DFT results

[r²SCAN] NiAuSn2 [Pmmn], (100) surface, 3.8 Å film: mean distance to the nearest neighbour = 2.581 Å, distance between the film's outermost nuclei = 2.248 Å, shortest distance between two atoms = 2.521 Å
[r²SCAN] Pd6AuZn2 [Fmmm], (010)-oriented surface, 10.9 Å thin film: mean distance to the nearest neighbour = 2.635 Å, distance between the film's outermost nuclei = 8.904 Å, shortest distance between two atoms = 2.602 Å
[r²SCAN] Pt4Pd3 [Immm], (010) surface, 5.9 Å film: mean distance to the nearest neighbour = 2.730 Å, distance between the film's outermost nuclei = 3.921 Å, shortest distance between two atoms = 2.717 Å
[HSE06] Ag2GeTe3 [Cmc2_1], (110)-oriented surface, 13.2 Å thin film: mean distance to the nearest neighbour = 2.617 Å, distance between the film's outermost nuclei = 11.83 Å, shortest distance between two atoms = 2.484 Å